Formula, Symmetry, Functional, Calculated absorption onset relative to the band gap [eV], Photon energy at which the direct absorption coefficient reaches 10 μm⁻¹ [eV], Direct absorption coefficient at 589 nm [per μm], Theoretical maximum power conversion efficiency of a 0.5 μm thick solar cell from direct absorption [%]
NbS2Cl2, C2/m, r²SCAN+rVV10 shifted to the HSE06 gap, 0.48, 3.67, 0.00, 8.1